Q: What does r2SCAN meta-GGA give for the (101) face of orthorhombic LaNb$_2$O$_6$ (#51)?
A: The E$_{surf}$ is 1.0 J/m^2.